PBE gives Heusler MnNi2Ge (space group Fm-3m) a formation energy from the elements of -0.2 eV/atom.